Computed values

PET-OMat-S+D3(BJ) (machine-learned potential) run on ordered Mg₀.₅Zn₀.₅O (space group R3m) finished: V/N = 12.0 Å3/atom